Simulation summary

* inverse perovskite PbNd3N (110): r2SCAN meta-GGA work function φ 2.48 eV